PBEsol+DMFT predicts that monoclinic Cr3AgS8 [#12] has a largest long-lived d-shell local moment in the paramagnetic state of 2.874 Bohr magnetons and a largest instantaneous d-shell magnetic moment of 3.159 Bohr magnetons.
PBEsol+DMFT gives cubic MnPtPdCu [#216] (remark: not the ground state) a largest long-lived d-shell local moment in the paramagnetic state of 3.987 Bohr magnetons and a largest instantaneous d-shell magnetic moment of 4.084 Bohr magnetons.
PBEsol+DMFT predicts that Mo3VS8 [Pmm2] has a largest long-lived d-shell local moment in the paramagnetic state of 0.261 Bohr magnetons, a largest instantaneous d-shell magnetic moment of 1.788 Bohr magnetons and a quasiparticle mass renormalization of 1.200.
PBEsol+DMFT gives orthorhombic Zr2Mo2CN3 [#44] (+1% uniaxial strain parallel to [010]) a largest long-lived d-shell local moment in the paramagnetic state of 0.199 Bohr magnetons, a largest instantaneous d-shell magnetic moment of 1.718 Bohr magnetons and a quasiparticle mass renormalization of 1.173.
PBEsol+DMFT predicts that hexagonal FePdS2 [#187] (pressure: 16 GPa) has a largest long-lived d-shell local moment in the paramagnetic state of 0.426 Bohr magnetons, a largest instantaneous d-shell magnetic moment of 1.686 Bohr magnetons and a quasiparticle mass renormalization of 1.419.
PBEsol+DMFT predicts that ZrGa2-type TiAl2 ([001], [010] shear strain component = +4.5%) has a largest long-lived d-shell local moment in the paramagnetic state of 0.135 Bohr magnetons, a largest instantaneous d-shell magnetic moment of 1.649 Bohr magnetons and a quasiparticle mass renormalization of 1.155.
PBEsol+DMFT predicts that hexagonal Fe2GaC [#187] (-1% equibiaxial strain in (10-10)) has a largest long-lived d-shell local moment in the paramagnetic state of 0.684 Bohr magnetons, a largest instantaneous d-shell magnetic moment of 1.824 Bohr magnetons and a quasiparticle mass renormalization of 1.981.
PBEsol+DMFT gives Ta3Nb [Cmcm] (+3.38% shear strain between [001] and [100]) a largest long-lived d-shell local moment in the paramagnetic state of 0.128 Bohr magnetons, a largest instantaneous d-shell magnetic moment of 1.732 Bohr magnetons and a quasiparticle mass renormalization of 1.028.
PBEsol+DMFT gives trigonal Hf2TaV3C4 [#164] a largest long-lived d-shell local moment in the paramagnetic state of 0.741 Bohr magnetons, a largest instantaneous d-shell magnetic moment of 1.910 Bohr magnetons and a quasiparticle mass renormalization of 1.788.
PBEsol+DMFT predicts that tetragonal Mn4Fe2GeSi [#115] (-3.6% equibiaxial strain in (001)) has a largest long-lived d-shell local moment in the paramagnetic state of 2.374 Bohr magnetons and a largest instantaneous d-shell magnetic moment of 2.798 Bohr magnetons.
PBEsol+DMFT predicts that rhombohedral NiHf [#166] has a largest long-lived d-shell local moment in the paramagnetic state of 0.026 Bohr magnetons, a largest instantaneous d-shell magnetic moment of 1.036 Bohr magnetons and a quasiparticle mass renormalization of 1.076.
PBEsol+DMFT predicts that rhombohedral Ca4RuO6 [#167] (uniaxial strain ∥ [0001]: -2.4%, transverse dimensions constant) has a largest long-lived d-shell local moment in the paramagnetic state of 1.663 Bohr magnetons and a largest instantaneous d-shell magnetic moment of 2.034 Bohr magnetons.
PBEsol+DMFT predicts that tetragonal Ti3WRu3Co [#99] has a largest long-lived d-shell local moment in the paramagnetic state of 0.890 Bohr magnetons, a largest instantaneous d-shell magnetic moment of 1.610 Bohr magnetons and a quasiparticle mass renormalization of 1.882.
PBEsol+DMFT gives Mn3Fe3PdNi [Cmcm] a largest long-lived d-shell local moment in the paramagnetic state of 3.290 Bohr magnetons and a largest instantaneous d-shell magnetic moment of 3.510 Bohr magnetons.
PBEsol+DMFT predicts that trigonal MgMnF6 [#149] has a largest long-lived d-shell local moment in the paramagnetic state of 2.952 Bohr magnetons and a largest instantaneous d-shell magnetic moment of 3.101 Bohr magnetons.
PBEsol+DMFT predicts that tetragonal Zr2RuPt3Si4 [#115] (pressure: 20 GPa) has a largest long-lived d-shell local moment in the paramagnetic state of 0.000 Bohr magnetons, a largest instantaneous d-shell magnetic moment of 1.389 Bohr magnetons and a quasiparticle mass renormalization of 1.010.
PBEsol+DMFT predicts that tetragonal HfMgTi2As2 [#107] has a largest long-lived d-shell local moment in the paramagnetic state of 0.270 Bohr magnetons, a largest instantaneous d-shell magnetic moment of 1.669 Bohr magnetons and a quasiparticle mass renormalization of 1.175.
PBEsol+DMFT predicts that MgRu2CoC [P4/mmm] has a largest long-lived d-shell local moment in the paramagnetic state of 0.510 Bohr magnetons, a largest instantaneous d-shell magnetic moment of 1.508 Bohr magnetons and a quasiparticle mass renormalization of 1.556.
PBEsol+DMFT predicts that tetragonal Mn2Ga5 [#127] (+1.2% equibiaxial strain in (110)) has a largest long-lived d-shell local moment in the paramagnetic state of 2.061 Bohr magnetons and a largest instantaneous d-shell magnetic moment of 2.685 Bohr magnetons.
PBEsol+DMFT predicts that Mn3Pt [Pm-3m] (remark: not the ground state) has a largest long-lived d-shell local moment in the paramagnetic state of 1.479 Bohr magnetons, a largest instantaneous d-shell magnetic moment of 2.503 Bohr magnetons and a quasiparticle mass renormalization of 3.226.
PBEsol+DMFT gives tetragonal Mn3PdNi4 [#139] a largest long-lived d-shell local moment in the paramagnetic state of 3.633 Bohr magnetons and a largest instantaneous d-shell magnetic moment of 3.770 Bohr magnetons.
PBEsol+DMFT gives tetragonal CsRbNbCl4Br2 [#119] (+3% uniaxial strain parallel to [001]) a largest long-lived d-shell local moment in the paramagnetic state of 0.926 Bohr magnetons and a largest instantaneous d-shell magnetic moment of 1.612 Bohr magnetons.
PBEsol+DMFT gives tetragonal VRu4Ge3 [#139] a largest long-lived d-shell local moment in the paramagnetic state of 0.793 Bohr magnetons, a largest instantaneous d-shell magnetic moment of 1.874 Bohr magnetons and a quasiparticle mass renormalization of 1.596.
PBEsol+DMFT gives tetragonal ZrCo2Al [#123] (P4/mmm atomic arrangement with 33% mixed pairs) a largest long-lived d-shell local moment in the paramagnetic state of 0.259 Bohr magnetons, a largest instantaneous d-shell magnetic moment of 1.416 Bohr magnetons and a quasiparticle mass renormalization of 1.492.
PBEsol+DMFT gives L10 VRh a largest long-lived d-shell local moment in the paramagnetic state of 0.389 Bohr magnetons, a largest instantaneous d-shell magnetic moment of 1.922 Bohr magnetons and a quasiparticle mass renormalization of 1.371.
PBEsol+DMFT predicts that hexagonal Zr3PtPdNiAl3 [#174] has a largest long-lived d-shell local moment in the paramagnetic state of 0.023 Bohr magnetons, a largest instantaneous d-shell magnetic moment of 0.988 Bohr magnetons and a quasiparticle mass renormalization of 1.028.
PBEsol+DMFT predicts that tetragonal Mn6GaSn [#123] (remark: not the ground state) has a largest long-lived d-shell local moment in the paramagnetic state of 2.692 Bohr magnetons and a largest instantaneous d-shell magnetic moment of 3.078 Bohr magnetons.
PBEsol+DMFT gives V3Nb3Ge2Si [P-62m] (at 20 GPa) a largest long-lived d-shell local moment in the paramagnetic state of 0.455 Bohr magnetons, a largest instantaneous d-shell magnetic moment of 1.889 Bohr magnetons and a quasiparticle mass renormalization of 1.350.
PBEsol+DMFT predicts that hexagonal AuNi4In [#187] has a largest long-lived d-shell local moment in the paramagnetic state of 0.258 Bohr magnetons, a largest instantaneous d-shell magnetic moment of 1.014 Bohr magnetons and a quasiparticle mass renormalization of 1.915.
PBEsol+DMFT gives tetragonal Fe13CoIr2 [#123] a largest long-lived d-shell local moment in the paramagnetic state of 2.070 Bohr magnetons and a largest instantaneous d-shell magnetic moment of 2.487 Bohr magnetons.
PBEsol+DMFT gives Ti2MnPt2CoAl2 [P-4m2] a largest long-lived d-shell local moment in the paramagnetic state of 0.756 Bohr magnetons, a largest instantaneous d-shell magnetic moment of 1.809 Bohr magnetons and a quasiparticle mass renormalization of 1.841.
PBEsol+DMFT predicts that rhombohedral MgAg2Mn2O6 [#148] has a largest long-lived d-shell local moment in the paramagnetic state of 2.965 Bohr magnetons and a largest instantaneous d-shell magnetic moment of 3.163 Bohr magnetons.